wurtzite aluminum nitride, Li at the Al position next to Zn at the Al position, charge -1, spin 1, about Cs symmetry, nucleus: N with 3 Al at 1.83 to 1.85 Å and 1 Li at 1.93 Å, 3.41 Å from the atom with the most spin, mean of 2 alike by r2SCAN on HSE06 geometries → quadrupole coupling eQVzz/h of ¹⁴N -0.50 MHz, net spin on the atom (in its Voronoi cell) 0.070 electrons